Simulation summary

[detailed balance with unit sticking on rev-vdW-DF2] adsorbed AlClI2 on the Al/Cu-terminated (001) facet of the η2 phase of CuAl (lattice parameters a > c > b) (remark: this method missed its lab check on binding energies): log₁₀ of the desorption rate coefficient in s⁻¹ at 200 °C = -7.9, log₁₀ of the desorption rate coefficient in s⁻¹ at 300 °C = -3.6, log₁₀ of the desorption rate coefficient in s⁻¹ at 400 °C = -0.6
[optB86b-vdW] parallel heterobilayer of MgCl2 on PtSe2 in the AbC CaB stacking, stacking written from the bottom layer up, anion sites capitalized, lattice mismatch fully accommodated by strain (remark: not checked against measurements; sensitive to the choice of valence shells): ΔE_stack vs. AbC AbC = 56.53 meV per unit cell, interlayer spacing d (between the facing atomic planes) = 3.735 Å
[HSE06 hybrid DFT] rutile GeO2, zinc replacing germanium (ZnGe), charge +1, spin 3/2, about C2h symmetry, nucleus: O with 3 Ge at 1.89 to 1.90 Å, 2.62 Å from the atom with the most spin, mean of 4 alike: ¹⁷O hyperfine coupling (A_xx + A_yy + A_zz)/3 = -1.34 MHz, anisotropic ¹⁷O hyperfine coupling constant b (A∥ = a + 2b) = -1.98 MHz, C_Q(¹⁷O) = 7.66 MHz, η = 0.16, site spin magnetisation (Voronoi-cell integration) = 0.032 electrons, l = 0 projected spin population in the atom's PAW sphere = 0.001 electrons
[r2SCAN+rVV10] La/P co-substituted Hf0.5Zr0.5O2 (monoclinic, P21/c) with cation fractions of 3.12% and 3.12%, respectively, stress-free, Hf15Zr15LaPO64 SQS supercell, one configuration: effective coordination number around La = 6.6, average bond length l_av of La = 2.353 Å, effective coordination number around Hf = 6.6, average bond length l_av of Hf = 2.125 Å, effective coordination number around Zr = 6.5, average bond length l_av of Zr = 2.135 Å
[PBE0-D3(BJ)/SMD//B3LYP-D4] aqueous cleavage of the Si-Sb bond of SiH2(OH)-SbH2 (a cluster model of antimony-doped silicon) by water (helped by H3PO4), direct mechanism with no adduct intermediate, 3 additional explicit waters, etchant concentration 1 mol/L (remark: this method missed its lab check): maximum Gibbs energy rise from the reactants or any minimum to a later transition state at 25 °C = 70.1 kJ/mol, per-bond log10 TST rate (rate in s⁻¹) for 1 M etchant at T = 25 °C = 0.5
[BEEF-vdW on rev-vdW-DF2 geometries] 4H-SiC(0001):OH, with a 1:1 ratio of OH to top-layer Si atoms, ordered monolayer of the silanetriol C11H26O3Si (O-H* + R-Si(OH)3 → O-Si(OH)2R* + H2O, R = undecyl), molecular coverage 3.49 nm⁻², 2 per periodic cell (remark: this kind of calculation missed its lab check; on the hexagonally stacked one of this polytype's two terraces; such changes were mostly too negative; the silanes aren't cross-linked; the uncoated slab has two close forms, which differ in work function): change in work function after coating, taken as the vacuum-level step with band bending neglected = 0.52 eV
[r2SCAN meta-GGA] a-In–Ga–Zn–O with cation ratio In:Ga:Zn = 1:3:2, O atom (bonded to 1 In, 1 Ga and 1 Zn; 3.07 Å from the defect) at an O vacancy holding one H (charge +1; as H on metal; the missing O was bonded to 2 In and 1 Ga; nearest metals In at 1.9 Å, In at 2.1 Å, Ga at 2.8 Å, Zn at 3.3 Å and Ga at 3.4 Å) (remark: not checked against measurements; a learned potential made the glass; without the cell's charged background, about 0.2 eV higher per unit of positive charge; with the core hole its sign may differ): initial-state O 1s core-level shift (CLS) from the mean O binding energy in the defect-free film = -0.12 eV, initial-state ΔBE(O 1s) vs. the same atom without the defect = 0.34 eV
[HSE06 on r2SCAN geometries] amorphous oxide of In and Ga in the atomic ratio 1:1, O atom (neighbours Ga at 1.96 Å (which has 5 O), In at 2.17 Å (5 O), In at 2.19 Å (5 O), In at 2.37 Å (6 O); 2.93 Å from the defect) at interstitial H (charge -1; as H on metal; nearest metals In at 1.7 Å, Ga at 2.7 Å, In at 2.8 Å, Ga at 2.8 Å and Ga at 3.4 Å) (remark: such values missed their lab check; a learned potential made the glass; usually not the lowest form at this charge): ¹⁷O quadrupolar coupling constant C_Q = 3.67 MHz, quadrupole asymmetry parameter η = 0.58
[B3LYP-D4/C-PCM] TS1 for aqueous ClO⁻ oxidation of the Ge-Si bond in the SiGe cluster GeH(SiH3)2-SiH3, 3 further explicit waters, etchant at 1 mol/L, multistep oxidation; at this point: Si-O forms: internuclear distance of the scissile Ge–Si bond to the leaving group = 2.393 Å, magnitude of the imaginary wavenumber = 61 1/cm
[HSE06 hybrid DFT] AlN, arsenic replacing nitrogen (AsN), total spin moment of 2 μB in the +2 charge state and 1 μB in the +1 charge state (remark: the spin is unsure; such barriers missed their lab check, and real ones can be far lower): E_b,p (classical, CC diagram, q = +1 before capture) = 0.00 eV, Marcus barrier for hole capture in charge state +1 = 0.00 eV
[r2SCAN on r2SCAN+rVV10 geometries] pristine monoclinic ZrO2(-111), intact adsorbed Zr(NMe2)4, θ = 0.75 nm⁻² (remark: at best metastable, as a reacted form is lower): adsorption-induced vacuum level shift ΔE_vac (relative to the surface without adsorbate) = -0.54 eV
[r2SCAN with half a core hole] amorphous oxide of In and Zn in the atomic ratio 5:1, O atom (neighbours In at 2.06 Å (which has 4 O), In at 2.13 Å (6 O), In at 2.13 Å (6 O), In at 2.46 Å (6 O)), non-defective cell, melt-quench realization 5, spectrum broadened by 1 eV, photon energies calibrated using the experimental ZnO peak (remark: not checked against measurements; a learned potential made the glass): O K-edge absorption intensity at the top of peak 1 of 2 (as a cross section) = 0.98 Mb, σ_abs at O K-edge peak 2 of 2 = 1.05 Mb
[DD-PBE0 on HSE06 geometries] C (Fd-3m), Al on C's site next to N on C's site, charge +1, spin 1/2, about Cs symmetry, nucleus: C with 4 C at 1.52 to 1.55 Å, 2.36 Å from the atom with the most spin, mean of 2 alike, the lower in isotropic coupling's size of 2 such (remark: probably depends on the cell's size): isotropic HFCC for ¹³C = 6.34 MHz, b(¹³C) (where A∥ = a + 2b) = 3.12 MHz, site spin magnetisation (Voronoi-cell integration) = 0.021 electrons
[r2SCAN+rVV10] p(2×2)-O on Ir(111) at a quarter monolayer in fcc hollows, band of the C-H stretch of CH bonded to two C and Ir (the higher in wavenumber of 2 such; 4 modes per cell) at the reacting site after the step RuCp2 → Ru(C5H5)* + C5H5*, supercell cross-section 1.0 nm² (remark: the product may have lower forms): average interatomic distance in the bonds that stretch = 1.083 Å, bond-parallel Cartesian force constant k_∥ between the two bonded atoms = 33.2 eV/Å²
[PW6B95-D3(BJ)//ωB97X-D3(BJ)] the gas-phase abstraction Ti(CH3CH(CH3)O)4 + H → Ti(CH3CH(CH2)O)(CH3CH(CH3)O)3 + H2 (remark: the same calculation in ωB97M-V missed its lab check on transition metals' reaction enthalpies): enthalpy change of the reaction at 298 K = -2.8 kJ/mol
[r2SCAN+rVV10] initially bare WO3(001) (monoclinic phase), 0.9 O/nm² exchanged, 2 Cl in for every O out, 1.08 nm^2 surface supercell: valence-band maximum (VBM) of the upper half-slab on the absolute vacuum scale = -7.95 eV, lowest empty level of the top half of the slab, measured from vacuum = -6.73 eV
[LC-ωPBE-D3(BJ)/SMD//B3LYP-D4] the aqueous cleavage of the Sn-O bond of Sn(OH)3-OSn(OH)3 (a cluster model of SnO2) by H3PO4, no further explicit waters, etchant at 1 mol/L, a path on which the metal first binds the new group (remark: this method missed its lab check; includes the metal's uptake of water; the metal may hold too few waters; forms with a further bridge, which can be much lower, were left out): Gibbs energy change ΔG for forming the prereaction complex from the separated reactants at 25 °C = -15.3 kJ/mol, Gibbs free energy of the first transition state (Sn-O bond formation and H transfer) relative to the separated reactants at 25 °C = -11.9 kJ/mol, Gibbs free energy of the first intermediate (bond intact, new non-water ligand on the metal) relative to the separated reactants at 25 °C = -55.6 kJ/mol, ΔG‡ of TS2 (Sn–O bond making with H transfer, 25 °C) measured from the separated reactants = -7.9 kJ/mol, G_rel of intermediate 2 after coordination of a new non-water ligand to the metal and before bond cleavage (25 °C, reference: separated reactants) = -46.2 kJ/mol, ΔG‡ for Sn-O bond cleavage via TS3 measured from the separated reactants at 25 °C = -31.5 kJ/mol
[LAK on r2SCAN geometries] F-43m BAs with [Si_As] = 2.3×10²¹ cm⁻³ (6.25% of As sites), periodic charge-neutral doping, pristine r2SCAN lattice constants, SOC not included (remark: not checked against measurements): Fermi velocity relative to that of the undoped band, corrected for supercell zone folding = 0.98, Fermi-surface spectral weight of the unfolded band = 90 %, relative Si weight in the band's Fermi-surface states = 6.0 %, band weight on replaced host atom (undoped, at FS) = 3.4 %
[r2SCAN-D4/SMD//B3LYP-D4] aqueous Si–O hydrolysis (cluster: Si(OSiH3)2(OH)-OSiH3, model for: SiO2, reagent: H2O, assisting species: H3PO4), 3 additional explicit water molecules, 1 M etchant, associative mechanism (remark: this method missed its lab check): Gibbs energy change ΔG for forming the prereaction complex from the separated reactants at 25 °C = 31.9 kJ/mol
[PBEsol ΔSCF on r2SCAN+rVV10 geometries] Co(0001) (clean surface), C atom (bonded to 3 H and C) of intact adsorbed EtI, θ = 1.19 nm⁻² (remark: its lab check passed, but had no case like this; at best metastable, as a reacted form is lower; the hole is probably overscreened in this small cell): C 1s core-level binding energy relative to E_F (calibrated against one experimental peak) = 284.93 eV
[HSE06 on r2SCAN+rVV10 geometries] isolated slab with 8 metal-atom layers built from bulk ferroelectric Pca21 HfO2 in the (101) orientation, polar axis c, 1 O²⁻ added on the positive face and 1 O²⁻ removed from the negative face per 36 Å² cell (remark: not checked against measurements; includes the effect of the field from its faces' net charge; the bare film is only metastable): per-pair energy of adding charges to the surfaces of the bare film (negative means energetically favourable) = -0.241 eV
[RPBE//rev-vdW-DF2] CH2C(CH2)NCCH2 adsorbed on Co/Si-terminated CoSi2(110) (remark: the same calculation in rev-vdW-DF2 missed its lab check): formation energy taking CH4(g), NH3(g) and H2(g) as reference states = 7.12 eV
[r2SCAN+rVV10] fluorinated In2O3(111) surface of the bixbyite phase at a F coverage of 3.4 nm⁻², ligand transfer F* + BCl3 → Cl* + BFCl2, which hands Cl to a top In atom (originally bonded to 3 O and 3 F), 1.78 nm^2 surface supercell (remark: the reagent may bind far more strongly at the surface's O): zero-point energy correction to the activation barrier, relative to the adsorbed state = -0.01 eV, zero-point energy correction to the pre-reaction adsorption energy = 0.05 eV
[RPBE//r2SCAN+rVV10] solid iron (Im-3m), etch reaction Fe(s) + 2 HCl(g) + TMEDA(g) → FeCl2(TMEDA)(g) + H2(g) (TMEDA = tetramethylethylenediamine) (remark: only r2SCAN+rVV10 has a lab check's verdict): ΔE_rxn per atom removed (overall reaction) = -0.87 eV